First-principles data

crystal, space group, method, lowest ω_opt(Γ) (< 0 if imaginary) [cm-1]
RbK2OCl, P4/mbm, SevenNet-l3i5 (machine-learned potential), 35.53